{"formula": "In2GaAlSb2As2", "sg": "P1", "xc": "PET-OMat-S+D3(BJ) (machine-learned potential)", "bulk elastic modulus [GPa]": 53}
{"formula": "TaNbAs2", "sg": "Pc", "xc": "r2SCAN", "formation energy [eV per atom]": -0.72}
{"formula": "RbSnAlF6", "sg": "P1", "xc": "HSE06+BSE", "electron–hole binding energy of the lowest direct excitonic state [eV]": 1.403, "excitation energy of the lowest-lying bright excitonic state [eV]": 4.733, "index of refraction at 589 nm (excitons included)": 1.712}
{"formula": "BaSr2ZrAl2O9", "sg": "P-3m1", "xc": "r2SCAN", "cell parameter a [Å]": 5.575, "cell length c [Å]": 6.854, "ρ [g/cm^3]": 5.416, "average nearest-neighbour interatomic distance [Å]": 2.091, "d_min(Zr–first shell) [Å]": 2.074, "distance from zirconium to the furthest atom in its first coordination sphere [Å]": 2.074}